Simulation summary

Formula	Space group	Theory	Remark	Result
ZrTi2Ni9	R-3m, #166	HSE06 + SOC	-	undoped Seebeck coefficient with scattering by density of states (300 K) 52 μV/K; undoped Seebeck coefficient with scattering by density of states (600 K) 108 μV/K; undoped Seebeck coefficient with scattering by density of states (900 K) 113 μV/K
Cd2TeS	P-4m2, #115	r2SCAN + SOC	The undoped crystal's own electrons and holes change the coefficient by 10 μV/K or more up to 10¹⁸ per cm³ at 900 K, and the second set's often at heavier doping and lower temperature too. Those values hang on the gap, and on giving electrons and holes the same relaxation time. r2SCAN usually makes a gap too narrow. HSE06 gives these bands a gap of 1.15 eV	undoped Seebeck coefficient with scattering by density of states (600 K) -650 μV/K; undoped Seebeck coefficient with scattering by density of states (900 K) -439 μV/K